Calculated properties

A (110)-oriented surface of Cs$_{2}$SiSb$_{2}$ in Ibam was studied in r²SCAN, where its surface energy σ equals 0.14 J/m2. Within r²SCAN, Be3CrN4 in Pmn21 is found to have a density ρ of 3.42 g/cm^3, a formation energy with respect to competing phases of 133 meV per atom and a cohesive energy of 5.10 eV per atom. Within r²SCAN, the calcium antimonide CaSb in P$\bar{6}$2m (NSP calculation) is found to have a ΔE$_{f}$ of -1.10 eV per atom. Within evGW0 from r²SCAN, Hf$_{2}$N$_{2}$Se in Immm is found to have an E$_{g}$^dir (evGW₀) of 3.37 eV. the cesium germanide CsGe in I4$_{1}$/acd was studied in r²SCAN, where its total magnetic moment per atom equals 0.00 Bohr magnetons per atom. Within r²SCAN, Y2IrO5 in P212121 is found to have a density ρ of 7.47 g/cm^3, a formation energy with respect to competing phases of 121 meV per atom and a cohesive energy of 6.37 eV per atom. the copper gallium oxide Cu$_{3}$GaO$_{6}$ in P$\bar{3}$m1 was studied in r²SCAN, where its total magnetic moment per atom equals 0.00 Bohr magnetons per atom. Within r²SCAN, YMgRh$_{2}$IrZn in Cmc2$_{1}$ is found to have a total magnetic moment per atom of 0.00 Bohr magnetons per atom. Within r²SCAN+rVV10, H$_{2}$Si$_{3}$CO$_{5}$ in Cm is found to have a total magnetic moment per atom of 0.00 Bohr magnetons per atom. K3Ir2O6F3 in R-3c was studied in r²SCAN, where its ΔE$_{f}$ equals -1.47 eV per atom. Within r²SCAN, the scandium indium oxide ScInO$_{3}$ in C2/m is found to have a total magnetic moment per atom of 0.00 Bohr magnetons per atom. the Y-Cu-Bi compound Y$_{2}$Cu$_{5}$Bi in P$\bar{6}$m2 was studied in r²SCAN, where its ΔE$_{f}$ equals -0.22 eV per atom. CuSbSe$_{2}$ in Cmc2$_{1}$ was studied in r²SCAN, where its computed direct gap E$_{g}$^dir equals 0.53 eV. the copper iron gallium sulfide Cu$_{2}$FeGaS$_{4}$ in I$\bar{4}$2m was studied in r²SCAN, where its density ρ equals 4.30 g/cm^3, its formation energy with respect to competing phases equals 25 meV per atom and its cohesive energy equals 3.98 eV per atom. Within r²SCAN, the Ti-W-Fe compound Ti$_{2}$W$_{13}$Fe in R$\bar{3}$m is found to have a shear modulus of 117 GPa and a Young modulus of 308 GPa. SrCaCrTiO$_{6}$ in C2/c was studied in r²SCAN+U, where its atomic volume equals 11.2 Å³/atom.